DFT results

## Sc2TiO5 (space group Cmcm)
DFT (r2SCAN) results
cell volume per atom: 12.5 Å³/atom

## BaMgTaN3 (space group C2/c, #15)
DFT (r2SCAN) results
cell volume per atom: 14.6 Å³/atom

## CoNi2Ga7 (space group I4/mmm)
DFT (r2SCAN) results
cell volume per atom: 14.6 Å³/atom

## LiSr6Al6SbO18 (space group R-3, #148)
DFT (r2SCAN) results
cell volume per atom: 13.8 Å³/atom

## Pd2Cu3 (space group C2/m)
DFT (r2SCAN) results
cell volume per atom: 12.9 Å³/atom

## Ga3AlN4 (space group P6_3mc, #186)
DFT (r2SCAN) results
cell volume per atom: 11.1 Å³/atom

## Co7O8 (space group P1, #1)
r2SCAN+U results
cell volume per atom: 12.5 Å³/atom

## TmCuZnS3 (space group R3m)
r2SCAN+rVV10 results
cell volume per atom: 19.4 Å³/atom